Q: What does r2SCAN give for a neutral vacant As site in As2 Cs2 Hg1 K2 (R-3m, No. 166) (28 atoms per supercell) (remark: doubtful: the moment doesn't fit the electron count, so bands are partly filled on this k-mesh)?
A: The total spin moment ms of the cell is 0.503 μB and the maximum site-projected spin moment is 0.013 μB.